Crystal  Space group  Method  Electron effective mass [mₑ]
SrPbMo2O8  No. 82  revTPSS  1.55